Simulation summary

## NaNCO (space group R3m, No. 160)
r2SCAN results
lattice parameter along the a axis: 3.561 angstrom
cell length c: 15.07 angstrom
ρ: 1.957 g/cm^3
average nearest-neighbor distance ⟨d_NN⟩: 1.504 angstrom
experiment: a = 3.576, c = 15.1 Å, density = 1.937 g/cm³ (F5_1 type)